Calculated properties

third transition state in the aqueous cleavage of the Ge-N bond of Ge(OH)3-NHGeH3 (a cluster model of germanium oxynitride) by HF2⁻, 3 further explicit waters, etchant at 1 mol/L, associative path; at this point: Ge-N breaks by ωB97M-V/SMD//B3LYP-D4 => Ge-N Wiberg bond order (bond to the leaving group) 0.10, intrinsic atomic orbital charge on the central Ge 1.76 e, intrinsic atomic orbital charge on the leaving N -0.94 e
third intermediate in the aqueous cleavage of the Ge-N bond of Ge(OH)3-NHGeH3 (a cluster model of germanium oxynitride) by OH⁻, 3 further explicit waters, etchant at 1 mol/L, associative path; at this point: adduct by ωB97M-V/SMD//B3LYP-D4 => Ge-N Wiberg bond order (bond to the leaving group) 0.40, intrinsic atomic orbital charge on the central Ge 1.64 e, intrinsic atomic orbital charge on the leaving N -0.86 e
second transition state in the aqueous cleavage of the Ge-N bond of Ge(OH)3-NHGeH3 (a cluster model of germanium oxynitride) by H3PO4, 3 further explicit waters, etchant at 1 mol/L, associative path; at this point: Ge-N breaks by ωB97M-V/SMD//B3LYP-D4 => Ge-N Wiberg bond order (bond to the leaving group) 0.10, intrinsic atomic orbital charge on the central Ge 1.78 e, intrinsic atomic orbital charge on the leaving N -0.94 e
intermediate in the aqueous cleavage of the Ge-N bond of Ge(OH)3-NH2 (a cluster model of the oxidised surface of a nitride of Ge) by water, 3 further explicit waters, in pure water, associative path; at this point: adduct by ωB97M-V/SMD//B3LYP-D4 => Ge-N Wiberg bond order (bond to the leaving group) 0.45, intrinsic atomic orbital charge on the central Ge 1.71 e, intrinsic atomic orbital charge on the leaving N -0.74 e